DFT results

Within DFT-PBEsol, orthorhombic Sc₄P₂SbAsO₁₆ (Immm, #71) (uniaxially strained by -1.2% along [010]) is found to have a volume of 10.3 Å³ per atom. Within DFT-HSE06, CdZn2SeTe2 (P3m1) (+0.75% uniaxial strain along [11-20]) is found to have a volume of 29.1 Å³ per atom.